According to GGA-PBEsol, FePd8 [I4/mmm] has a ħω_p (majority spin) of 4.6 eV, a majority-spin density of states at the Fermi level of 0.40 per eV per atom, a λep for majority-spin carriers of 0.14, an electron–phonon transport coupling constant λtr for majority-spin carriers of 0.15, a Drude plasma energy ħω_p in the minority-spin channel of 3.5 eV and a density of states at the Fermi energy in the minority spin channel of 0.75 per eV per atom. At the PBEsol+SOC level, hexagonal La₃Pt₂CuIn₃ [P6̄2m] shows a plasma energy ħω_p of 3.3 eV, a root-mean-square Fermi velocity of 0.42 ×10⁶ m/s, a logarithmic moment ωln of the Eliashberg function of 10 meV, a coupling-weighted RMS phonon energy of 12 meV, a product λ⟨ω²⟩ of electron-phonon coupling strength and mean-square phonon energy of 52 meV² and a λ-weighted median phonon energy of 10 meV. According to r2SCAN meta-GGA, ZrGeTe [P4/nmm] has a plasma energy ħω_p along a of 4.1 eV and a c-axis plasma frequency of 1.2 eV. At the PBEsol+SOC level, BaSr2Al2Sn2 [Immm] shows a plasma energy ħω_p of 2.2 eV, a root-mean-square Fermi velocity of 0.45 ×10⁶ m/s, a logarithmic moment ωln of the Eliashberg function of 13 meV, a coupling-weighted RMS phonon energy of 16 meV, a product λ⟨ω²⟩ of electron-phonon coupling strength and mean-square phonon energy of 67 meV² and a λ-weighted median phonon energy of 13 meV. At the r2SCAN meta-GGA level, rhombohedral Ni₃C shows a plasma energy ħω_p of 3.7 eV, a root-mean-square Fermi velocity of 0.27 ×10⁶ m/s, an electronic density of states N(EF) for both spin directions of 0.68 per eV per atom, an Eliashberg coupling constant λ of 0.36, a transport electron-phonon coupling constant of 0.36 and a phonon energy ħω where cumulative λtr(ω) reaches λtr/2 of 18 meV. At the PBEsol+SOC level, HfZr2N [Cmc21] shows a plasma energy ħω_p along a of 3.2 eV, a plasma frequency along the b axis of 1.7 eV and a c-axis plasma frequency of 2.8 eV. According to r2SCAN meta-GGA, cubic Laves phase Au₂Bi has a plasma energy ħω_p of 4.4 eV, a root-mean-square Fermi velocity of 0.87 ×10⁶ m/s, an electronic density of states N(EF) for both spin directions of 0.21 per eV per atom, an Eliashberg coupling constant λ of 1.08, a transport electron-phonon coupling constant of 1.10 and a phonon energy ħω where cumulative λtr(ω) reaches λtr/2 of 3.5 meV. At the r2SCAN meta-GGA level, hexagonal Ca₃AuIn₃Ge₂ [P6̄2m] shows a plasma energy ħω_p of 2.9 eV, a root-mean-square Fermi velocity of 0.65 ×10⁶ m/s, an electronic density of states N(EF) for both spin directions of 0.18 per eV per atom, an Eliashberg coupling constant λ of 0.17, a transport electron-phonon coupling constant of 0.17 and a phonon energy ħω where cumulative λtr(ω) reaches λtr/2 of 13 meV. According to r2SCAN meta-GGA, Zr5Sb3As [P63/mcm] has a plasma energy ħω_p along a of 2.9 eV and a c-axis plasma frequency of 3.8 eV. According to r2SCAN meta-GGA, tetragonal SrNiGe₃ [I4mm] has a plasma energy ħω_p along a of 5.2 eV and a c-axis plasma frequency of 4.1 eV. According to r2SCAN meta-GGA, Zr2CS MAX phase [P63/mmc] has a plasma energy ħω_p of 3.3 eV, a root-mean-square Fermi velocity of 0.62 ×10⁶ m/s, an electronic density of states N(EF) for both spin directions of 0.17 per eV per atom, an Eliashberg coupling constant λ of 0.16, a transport electron-phonon coupling constant of 0.17 and a phonon energy ħω where cumulative λtr(ω) reaches λtr/2 of 28 meV. At the r2SCAN meta-GGA level, filled skutterudite BaRu₄P₁₂ shows a plasma energy ħω_p of 1.7 eV, a root-mean-square Fermi velocity of 0.31 ×10⁶ m/s, a logarithmic moment ωln of the Eliashberg function of 28 meV, a coupling-weighted RMS phonon energy of 33 meV, a product λ⟨ω²⟩ of electron-phonon coupling strength and mean-square phonon energy of 260 meV² and a λ-weighted median phonon energy of 36 meV. At the GGA-PBEsol level, Co4Pt3 [I4/mmm] shows a ħω_p (majority spin) of 5.2 eV, a majority-spin density of states at the Fermi level of 0.19 per eV per atom, a λep for majority-spin carriers of 0.14, an electron–phonon transport coupling constant λtr for majority-spin carriers of 0.14, a Drude plasma energy ħω_p in the minority-spin channel of 3.9 eV and a density of states at the Fermi energy in the minority spin channel of 0.78 per eV per atom. At the r2SCAN meta-GGA level, hexagonal Nb₃AsTe₃ [P6₃/m] shows a plasma energy ħω_p along a of 1.2 eV and a c-axis plasma frequency of 2.2 eV. According to r2SCAN meta-GGA, B2 TiBe has a plasma energy ħω_p of 2.5 eV, a root-mean-square Fermi velocity of 0.35 ×10⁶ m/s, an electronic density of states N(EF) for both spin directions of 0.24 per eV per atom, an Eliashberg coupling constant λ of 0.11, a transport electron-phonon coupling constant of 0.14 and a phonon energy ħω where cumulative λtr(ω) reaches λtr/2 of 22 meV. According to r2SCAN meta-GGA, orthorhombic ZrGe₂ [Cmcm] has a plasma energy ħω_p along a of 4.0 eV, a plasma frequency along the b axis of 2.1 eV and a c-axis plasma frequency of 4.2 eV.